compound & case & method & remark & mean bond length in cation layer 1 (counted from the surface, mean of both faces) [Å] & mean bond length in cation layer 2 (counted from the surface, mean of both faces) [Å] & mean bond length in cation layer 3 (counted from the surface, mean of both faces) [Å] \\
\hline
free-standing (010) slab of monoclinic (P21/c) HfO$_2$ with 6 cation layers & at +1.5% biaxial strain, bare & r2SCAN+rVV10 & not checked against measurements & 2.092 & 2.139 & 2.128 \\